Task: estimate the PBEsol result for V2W6Sn in Immm.
Answer: formation energy 0.12 eV per atom

Q: What does HSE06 give for bismuth incorporated on the niobium sublattice (Bi_Nb) (6-fold site) in Ba₅Nb₄O₁₅ in P3̄m1, #164 (1 out of 4)?
A: The theoretical widest gap near the Fermi level is 3.354 eV and the theoretical gap between filled and empty levels is 3.354 eV.
In experiments on undoped Ba5Nb4O15 (P-3m1), the band gap is 3.8 eV.